Simulation summary

Compound; System; Functional; Remark; Common logarithm of k_des in s⁻¹ for the molecularly adsorbed species leaving intact at 250 °C; Common logarithm of k_des in s⁻¹ for the molecularly adsorbed species leaving intact at 400 °C; Common logarithm of k_des in s⁻¹ for the molecularly adsorbed species leaving intact at 550 °C
amorphous SiO2 with 4.1×10¹⁴ OH/cm²; "WCl5 adsorbed on a full inhibitor layer of (dimethylamino)trimethylsilane (bound by SiMe3(NMe2) + H* → SiC3H9* + C2H7N; 2.8 per nm²), 1.45 nm² cell"; transition-state theory on HSE06-D3(BJ)//r2SCAN+rVV10; "not checked against measurements; one patch of a glass that a learned potential made; the slab has a lower form; with estimated vibrations"; 11.1; 12.4; 13.2